amorphous InGaZnO₄ with a low mass density of 5.24 g cm⁻³, O atom (bonded to 1 In, 1 Ga and 1 Zn; 3.61 Å from the defect) at an O vacancy (charge +2; the missing O was bonded to 2 In and 2 Zn; nearest metals Zn at 2.3 Å, Zn at 3.1 Å, In at 3.1 Å and In at 3.2 Å) / r2SCAN (remark: not checked against measurements; a learned potential made the glass; without the cell's charged background, about 0.2 eV higher per unit of positive charge; with the core hole its sign may differ) / initial-state O 1s binding energy relative to the average for oxygen in the defect-free film: 0.30 eV / O 1s binding energy shift in the initial-state approximation, relative to the same atom without the defect: -0.33 eV